Calculated properties

At the HSE06 level, the nitrogen–strontium complex (N(O)–Sr(La)) in A-type lanthanum(III) oxide (charge state +3, total spin 1/2, O site with CN = 4 (avg. O–La 2.39 Å), point group ≈ C1) shows a total net spin on lanthanum atoms of 0.02 electrons, a total net spin on nitrogen atoms of 0.58 electrons, a total net spin on oxygen atoms of 0.40 electrons and a total net spin on strontium atoms of 0.00 electrons.